First-principles data

- Co2 Fe1 Te4 (space group #12), 5 GPa: GGA-PBE net magnetization 0.14 μB/atom